Computed values

hybrid DFT (HSE06) run on HfWSi2C4 (P3m1), P3m1 ordering, 10% unlike pairs (remark: doubtful: it includes the strain energy of another functional's geometry) finished: energy relative to the P3m1 order with 20% unlike pairs = -25.59 meV/atom
DFT (PBEsol) run on Hf2ZrSiC4 (P3m1), P3m1 ordering, 30% unlike pairs finished: energy relative to the P3m1 order with 20% unlike pairs = 0.819 meV/atom
DFT (PBEsol) run on MgCdHg2Se4 (P3m1), P3m1 order with 30% unlike pairs finished: energy relative to the P3m1 order with 20% unlike pairs = 1.455 meV/atom
RPA@r²SCAN run on WTiSi2C4 (P3m1), P3m1 ordering, 40% unlike pairs finished: energy relative to the P3m1 order with 20% unlike pairs = 74.24 meV/atom
vdW-DF-cx run on Hf2TiSiC4 (P3m1), P3m1 ordering, 30% unlike pairs (remark: doubtful: it includes the strain energy of another functional's geometry) finished: energy relative to the P3m1 order with 20% unlike pairs = -17.26 meV/atom
AM05 run on MgCd2HgTe4 (magnesium cadmium mercury telluride) (P3m1), P3m1 ordering, 10% unlike pairs (remark: doubtful: it includes the strain energy of another functional's geometry) finished: energy relative to the P3m1 order with 20% unlike pairs = -1.181 meV/atom
SCAN+rVV10 run on Mg2CdZnS4 (P3m1), P3m1 order with 40% unlike pairs (remark: doubtful: it includes the strain energy of another functional's geometry) finished: energy relative to the P3m1 order with 20% unlike pairs = 1.060 meV/atom